Simulation summary

compound	symmetry	measured	theory	result
B7 C11 Ca3	No. 38	-	r2SCAN meta-GGA	density 2.25 g cm⁻³; E_coh 6.62 eV per atom; electronic DOS g(EF) 0.198 per eV per atom
SnO2	Pbca	SnO2 (P42/mnm): density 7 g/cm³ (288 to 298 K), cohesive energy 1381.1 kJ/mol (atomisation enthalpy at 298 K)	r2SCAN meta-GGA	density 6.61 g cm⁻³; ΔE vs. competing phases 62 meV atom⁻¹; E_coh 4.79 eV per atom